First-principles data

formula, symmetry, case, theory, remark, result, observed
ordered V3Ge0.5Si0.5, "Pm-3, #200", under 6 GPa pressure, r²SCAN, doubtful: two programs disagree under PBEsol, optical constant n at 589 nm 3.931; absorption index k at 589 nm 3.907; absorption index k at 193 nm 2.183, -
CaHgGe, "Pnma, #62", -, MS1, doubtful, optical constant n at 589 nm 4.019; absorption index k at 589 nm 3.873, -
W2Ru, "I4/mmm, #139", -, GGA-PBEsol, -, optical constant n at 589 nm 2.747; optical constant n at 193 nm 1.271, -
PtSbS, P213, at 6 GPa, LAK, doubtful, optical constant n at 589 nm 2.938; absorption index k at 589 nm 1.394; optical constant n at 193 nm 2.058, -
Ti3RuRh2, "P4/mmm, #123", -, GGA-PBEsol, doubtful: two programs disagree under PBEsol, optical constant n at 589 nm 4.007; absorption index k at 589 nm 2.665, -
LaSbS, "Pmmn, #59", lattice fixed to that of LaAsS, r²SCAN, doubtful, optical constant n at 589 nm 2.351; absorption index k at 589 nm 1.806, -
PbSn2ZnTe4, Pmm2, at 1.5 GPa, WC, doubtful, optical constant n at 589 nm 4.100, -
HfS2, "P-6m2, #187", -, r2SCAN+D3(BJ), doubtful, optical constant n at 589 nm 3.230; absorption index k at 589 nm 0.902, HfS2 (P-3m1): refractive index 2.49
Ti4Co3IrBi4, P-43m, -, HSE, doubtful: two programs disagree under PBEsol, optical constant n at 589 nm 5.370, -
TaNi6Cd, "P4/mmm, #123", -, GGA-PBEsol, doubtful: two programs disagree under PBEsol, optical constant n at 589 nm 2.925, -
TiVCr2N4, "Pmm2, #25", under 4.5 GPa pressure, GGA-PBEsol, doubtful, optical constant n at 589 nm 2.624; optical constant n at 193 nm 2.252, -
L10 NbIr, -, -1% [001] uniaxial strain, r²SCAN, doubtful: two programs disagree under PBEsol, optical constant n at 589 nm 4.793; absorption index k at 589 nm 2.955, -
ordered HfS0.5Se0.5Te, "Pmm2, #25", -, GGA-PBEsol, doubtful, optical constant n at 589 nm 3.586; absorption index k at 193 nm 1.741, -
Au6Al, "R-3, #148", under 5 GPa pressure, GGA-PBEsol, doubtful, optical constant n at 589 nm 0.935, -
CuNbS3, R-3, -, GGA-PBEsol, doubtful: two programs disagree under PBEsol, optical constant n at 589 nm 2.623, -
MgSnSe2, "P4/nmm, #129", -, r²SCAN, -, optical constant n at 589 nm 3.986; optical constant n at 193 nm 1.646; absorption index k at 193 nm 1.638, -
NiNbO3, "R-3c, #167", -, GGA-PBEsol, -, optical constant n at 589 nm 2.207; optical constant n at 193 nm 1.765, -
YPd5Se, "P4/mmm, #123", -, LDA, doubtful, optical constant n at 589 nm 2.928; absorption index k at 589 nm 3.028, -
AgCu2S2O10, "C2/m, #12", -, GGA-PBEsol, -, optical constant n at 589 nm 1.051; absorption index k at 589 nm 0.700; optical constant n at 193 nm 2.056; absorption index k at 193 nm 0.183, -
CoFeBi2O8, Cmmm, at 3 GPa, GGA-PBEsol, doubtful, optical constant n at 589 nm 2.786; optical constant n at 193 nm 1.466; absorption index k at 193 nm 1.251, -
TaMoN, P4/nmm, -, GGA-PBEsol, -, optical constant n at 589 nm 3.529; optical constant n at 193 nm 1.458, -
Pb4HgSeTe4, "I4/mmm, #139", -, GGA-PBEsol, doubtful, optical constant n at 589 nm 4.409, -
RbBrI6, "R-3m, #166", -, HSE, doubtful, optical constant n at 589 nm 3.206; absorption index k at 589 nm 0.063, -
Rb2Ga2PbSn, P4mm, -, r2SCAN+D3(BJ), -, optical constant n at 589 nm 2.727; optical constant n at 193 nm 0.413; absorption index k at 193 nm 1.620, -